DFT results

RbTlFeCrVO5(PO4) [Pnma] by r2SCAN+U => ΔH_f -2.21 eV atom⁻¹
IrO3F [P-1] by r2SCAN+rVV10 => ΔH_f -0.81 eV atom⁻¹